Q: What does r²SCAN+rVV10 give for a loss peak (mostly the bend of OH bonded to Hf and Si) in the infrared difference spectrum (after less before, reacting groups only, field normal to the surface, 20 cm-1 line width) of the step O-HfCl3* + iPrOH → O-HfCl2(OiPr)* + HCl (earlier: HfCl4 binds at O-H and loses Cl as HCl) on α-cristobalite SiO2(101) slab bearing 4.9 single silanols (≡Si-OH) per square nanometer of surface (A_cell = 1.6 nm²) (remark: such values missed their lab check in r2SCAN+rVV10; the product may have lower forms)?
A: The ω_harm is 1131 cm⁻¹.